Simulation summary

With r2SCAN, we obtain for Zr8W in I4/mmm (+1% biaxial strain in the (001) plane, other dimensions held) a density of states within about 0.2 eV of the Fermi level of 1.542 states/eV per atom, an energy relative to the unstrained cell of 2.655 meV/atom and a mean in-plane stress, positive in tension of 1.846 GPa. Calculations on ScIr2Ga in Fm-3m with PBEsol yield a density of states within about 0.2 eV of the Fermi level of 0.101 states/eV per atom, a shear modulus (Hill average) of 103.0 GPa, a Young's modulus (Hill average) of 267.0 GPa, an elastic constant C11 of 328.7 GPa, an elastic constant C12 of 162.5 GPa and an elastic constant C44 of 119.0 GPa. With r2SCAN, we obtain for Nb4MnCrB4 in P4/m a density of states within about 0.2 eV of the Fermi level of 0.334 states/eV per atom, a shear modulus (Hill average) of 202.4 GPa, a Young's modulus (Hill average) of 487.5 GPa, an elastic constant C11 of 523.0 GPa, an elastic constant C12 of 134.2 GPa and an elastic constant C13 of 163.9 GPa. Calculations on monoclinic TiNb2Se6 in C2/m with HSE06+D3(BJ) yield a density of states within about 0.2 eV of the Fermi level of 0.426 states/eV per atom. With HSE06, we obtain for body-centered cubic aluminum (at 5 GPa) a density of states within about 0.2 eV of the Fermi level of 0.338 states/eV per atom and a mean Fermi velocity of 18.69 10⁵ m/s. Calculations on monoclinic Y8ON in C2 (+3% biaxial strain in the (010) plane) with AM05 yield a density of states within about 0.2 eV of the Fermi level of 1.428 states/eV per atom. With TM, we obtain for cubic uranium dialuminide in Fd-3m (+3% uniaxial strain along [001], other dimensions held) a density of states within about 0.2 eV of the Fermi level of 1.678 states/eV per atom, a spin polarisation near the Fermi level of 47.47 %, a largest spin moment on one atom of 2.335 μB, an energy relative to the unstrained cell of 10.20 meV/atom and a uniaxial stress, positive in tension of 5.681 GPa. With PBEsol, we obtain for rhombohedral CoInS2 in R-3m a density of states within about 0.2 eV of the Fermi level of 0.517 states/eV per atom, a mean Fermi velocity of 3.504 10⁵ m/s, a shear modulus (Hill average) of 25.73 GPa, a Young's modulus (Hill average) of 68.99 GPa, an elastic constant C11 of 128.1 GPa and an elastic constant C12 of 69.77 GPa. Calculations on tetragonal Ga4ZnPd3Sr2 in P-4m2 with WC yield a density of states within about 0.2 eV of the Fermi level of 0.526 states/eV per atom. With MS0, we obtain for tetragonal Sn7Au2Ca in I4/mmm (+0.75% uniaxial strain along [001]) a density of states within about 0.2 eV of the Fermi level of 0.417 states/eV per atom. With r2SCAN, we obtain for cubic RhIrCr6 in Pm-3 (-1% biaxial strain in the (001) plane) a density of states within about 0.2 eV of the Fermi level of 1.403 states/eV per atom and a mean in-plane stress, positive in tension of -5.451 GPa. Calculations on NbIrGa5 in P4/mmm (at 5 GPa) with MGGAC yield a density of states within about 0.2 eV of the Fermi level of 0.442 states/eV per atom. Calculations on Ga3AlAsBi3 in Pmm2 with WC yield a density of states within about 0.2 eV of the Fermi level of 0.067 states/eV per atom. With PBEsol, we obtain for tetragonal Fe4RuV5 in P4/mmm a density of states within about 0.2 eV of the Fermi level of 1.284 states/eV per atom, a spin polarisation near the Fermi level of 52.09 % and a largest spin moment on one atom of 1.109 μB. With vdW-DF-C09, we obtain for Au2NiSn in P4/nmm a density of states within about 0.2 eV of the Fermi level of 0.569 states/eV per atom. With PBEsol+SOC, we obtain for Ca2Rh3Pt in R-3m a density of states within about 0.2 eV of the Fermi level of 0.843 states/eV per atom. Calculations on cubic Rh2MnMg in Fm-3m with BLYP (remark: not the ground state) yield a density of states within about 0.2 eV of the Fermi level of 1.058 states/eV per atom, a mean Fermi velocity of 2.644 10⁵ m/s, a spin polarisation near the Fermi level of 54.85 % and a largest spin moment on one atom of 3.703 μB. Calculations on 1T''-VTe2 in C2/m with vdW-DF-cx yield a density of states within about 0.2 eV of the Fermi level of 0.587 states/eV per atom. With PBEsol, we obtain for tetragonal Pd5Ti3 in P4/mmm (at 20 GPa) a density of states within about 0.2 eV of the Fermi level of 0.619 states/eV per atom. Calculations on cubic Ru2ReSb in Fm-3m (on the lattice of MnRu2Sb) with r2SCAN-L yield a density of states within about 0.2 eV of the Fermi level of 0.596 states/eV per atom, a mean Fermi velocity of 3.693 10⁵ m/s, a spin polarisation near the Fermi level of 67.31 % and a largest spin moment on one atom of 1.848 μB. Calculations on hexagonal platinum monogermanide in P6_3/mmc with MS2 yield a density of states within about 0.2 eV of the Fermi level of 0.416 states/eV per atom. With EV93, we obtain for cubic Pd3LaB in Pm-3m a density of states within about 0.2 eV of the Fermi level of 0.862 states/eV per atom. With PBEsol, we obtain for monoclinic Al6NiCoPt2 in Pm (+4.5% biaxial strain in the (001) plane) a density of states within about 0.2 eV of the Fermi level of 0.318 states/eV per atom, an energy relative to the unstrained cell of 48.59 meV/atom and a mean in-plane stress, positive in tension of 11.06 GPa. Calculations on tetragonal Al5Ni4Ti in P4/mmm with r2SCAN yield a density of states within about 0.2 eV of the Fermi level of 0.469 states/eV per atom.